Calculated properties

At the SevenNet-l3i5 (machine-learned potential) level, antiperovskite Co4N shows an atomic volume of 10.3 Å^3/atom.